First-principles data

TASK predicts that a near-interface O vacancy in the nitrided SiO₂/4H-SiC system on the polar (0001) and (000-1) faces (0.6 Å into the amorphous SiO2 from interface 2, the C face, (000-1), of 4H-SiC against nitrided SiO2, at a site bonded to 1 C + 1 Si) (remark: one site in one model; one charge is only metastable; the same calculation in HSE06 missed its lab check) has a Fermi level above the 4H-SiC VBM at which charge states 0 and -1 have equal formation energy of 5.07 eV, a Fermi level above the 4H-SiC VBM at which charge states 0 and -2 have equal formation energy of 4.34 eV and a Fermi level above the 4H-SiC VBM at which charge states -1 and -2 have equal formation energy of 3.62 eV.